Calculated properties

formula	symmetry	system	method	remark	result
an extra Co atom in amorphous In2O3	-	Fermi level at mid-gap	PBEsol on r2SCAN geometries	not checked against measurements; a learned potential made the glass; an electronic state is unsure	most stable charge state 3 e
single interstitial Mg atom in a-La$_{2}$Si$_{2}$O$_{7}$	-	E$_{F}$ at midgap	r2SCAN+rVV10 on r2SCAN geometries	not checked against measurements; a learned potential made the glass	most stable charge state 2 e
carborundum	#216	Nb_Si at the C core of the 30° Shockley partial dislocation, Burgers vector 1/6⟨112⟩, line along ⟨110⟩, glide plane (111), core structure: glide set, with its core atoms paired along the line, one defect per 12.3 Å of line	HSE06 on r2SCAN geometries	not checked against measurements	most stable charge state (at the core, Fermi level at mid-gap) 1 e; most stable charge state (in the bulk, Fermi level at mid-gap) 1 e; transition level above the bulk valence band (+1/-1, at the core) 1.75 eV